| crystal | symmetry | case | theory | remark | result | experiment |
|---|---|---|---|---|---|---|
| PbCd3Se3Te | Pmm2, orthorhombic | neutral Se vacancy (VSe) (next to 3 Cd and 1 Pb), pure-element reservoirs, 32-atom supercell | OFR2 | doubtful: it includes the strain energy of another functional's geometry | formation enthalpy 2.72 eV | - |
| PdNiSn4 intermetallic | P2_1/c, monoclinic | (010)-oriented surface, 13.9 Å thin film | DFT (r2SCAN) | - | surface energy γ 0.72 J m⁻² | - |
| ferroelectric lithium niobate | R3c, rhombohedral | - | LDA+U+SOC | - | theoretical maximum gap around the Fermi energy 3.411 eV; theoretical gap between the highest occupied and lowest unoccupied levels 3.411 eV | optical gap 3.8 eV (single crystal, onset of fundamental absorption, approximate) |
| Hf6IrSb2 (hafnium iridium antimonide) | P31m, trigonal | In dopant on a Sb site (InSb), on 1 of 6 sublattice sites | r2SCAN+SOC | - | average DOS within approximately ±0.4 eV of the Fermi level 0.646 states/eV per atom | - |
| IrRhZnSi | F-43m | (110) surface, 8.4 Å film | BEEF-vdW | doubtful: it includes the strain energy of another functional's geometry | surface energy γ 1.20 J m⁻² | - |
| Pt2Ni4Al5Ga intermetallic | I4mm, tetragonal | long dopant–dopant distance | DFT (LDA) | - | average DOS within approximately ±0.4 eV of the Fermi level 0.404 states/eV per atom | - |
| Pd2ZnIn | P4/mmm | Mg substituting for In, 1 in 8 | GAM | - | average DOS within approximately ±0.4 eV of the Fermi level 0.369 states/eV per atom | - |
| Bi2SbGaTe6 | Pm, monoclinic | nanosheet, thickness 1 layer | DFT (LDA) | doubtful | E_vac − E_VBM 5.09 eV | - |
| RhAuCuZn intermetallic | F-43m, cubic | (110)-oriented surface, 6.4 Å thin film | hybrid DFT (HSE06) | - | average DOS within approximately ±0.2 eV of the Fermi level 0.252 states/eV per atom | - |
| BaSn2O3 | Pca21 | neutral Sn vacancy (site 2 of 2), 24-atom cell | sX-LDA | - | theoretical maximum gap around the Fermi energy 1.339 eV; theoretical gap between the highest occupied and lowest unoccupied levels 0.026 eV | - |
| D019 Ti3In | P63/mmc | Zr substituting for In, 25% Zr | vdW-DF-cx | - | average DOS within approximately ±0.4 eV of the Fermi level 1.242 states/eV per atom | - |
| YRuPdSi2 (yttrium ruthenium palladium silicide) | I-4m2, tetragonal | neutral H in an interstitial position (H_i), pure-element reservoirs, 25-atom supercell | DFT (r2SCAN) | - | formation enthalpy 0.29 eV | - |
| CdSnAsSb | I2_12_12_1, orthorhombic | neutral antisite Cd on the Sb sublattice (CdSb), pure-element reservoirs, 32-atom supercell | r2SCAN+SOC | doubtful: it includes the strain energy of another functional's geometry | formation enthalpy 1.18 eV | - |
| CsK2CdF5 (cesium potassium cadmium fluoride) | Immm, orthorhombic | - | DFT (r2SCAN) | - | theoretical bandgap 5.15 eV | - |
| Zr5Te4 | I4/m | - | hybrid DFT (HSE06) | - | average DOS within approximately ±0.2 eV of the Fermi level 0.512 states/eV per atom | - |
| V5SeS3 | Cm, monoclinic | - | DFT (r2SCAN) | - | E_form -0.98 eV per atom | - |
| Zn6AgTi7O21 (zinc silver titanium oxide) | P1, triclinic | middle dopant pair | r2SCANh | doubtful: it includes the strain energy of another functional's geometry | pair interaction energy (negative = attractive) -0.624 eV | - |
| Ta2MoSi2 (tantalum molybdenum silicide) | P4/mbm, tetragonal | - | MACE-MPA-0 (machine-learned potential) | - | K_0 242 GPa | - |
| Ca3Pd2Au intermetallic | P4/mmm, tetragonal | - | DFT (r2SCAN) | - | E_form -0.73 eV per atom | - |
| Si4C | Imm2 | - | HSE12s | - | average DOS within approximately ±0.4 eV of the Fermi level 0.036 states/eV per atom | - |
| Hf3Zr4N7 | R3 | Cl substituting for N (site 2 of 3), 1 in 14 | SCAN | - | average DOS within approximately ±0.4 eV of the Fermi level 0.331 states/eV per atom | - |
| NiTl2OsO6 (nickel thallium osmium oxide) | Fm-3m, cubic | neutral Ni vacancy (VNi), pure-element reservoirs, 40-atom supercell | SOGGA | not the ground state; doubtful: it includes the strain energy of another functional's geometry | formation enthalpy 0.66 eV | - |
| GaAlSe3 (gallium aluminum selenide) | Cmc2_1, orthorhombic | nanosheet, 2L | HSE06+D3 | - | CBM depth below vacuum 3.78 eV | - |
| ScCu4P2 (scandium copper phosphide) | - | (11-20) surface slab, approximately 8 Å thick, indexed in the ordered unit cell, with Co on the outermost Cu sites | DFT (LDA) | - | magnetic moment 0.27 Bohr magnetons per atom | - |